Computed values

Calculations on GaSc2AlO6 (R3) with PBEsol (remark: doubtful: it includes the strain energy of another functional's geometry) yield a ΔE<sub>mix</sub> vs. R3 GaAl<sub>3</sub>O<sub>6</sub> and R3 GaSc<sub>3</sub>O<sub>6</sub> of 16.11 meV per atom.